r2SCAN predicts that an O atom (bonded to 1 In, 1 Ga and 1 Zn; 3.18 Å from the defect) at an O vacancy (charge 0; the missing O was bonded to 3 In and 1 Zn; nearest metals In at 1.3 Å, In at 2.1 Å, Zn at 2.2 Å, In at 2.9 Å and Ga at 3.0 Å) in amorphous InGaZnO4 (a-InGaZnO4) (remark: not checked against measurements; a learned potential made the glass; with the core hole its sign may differ) has an initial-state O 1s binding-energy shift (relative to its element's mean in the defect-free film) of -0.35 eV and an initial-state O 1s binding-energy shift (relative to the same atom without the defect) of 0.04 eV.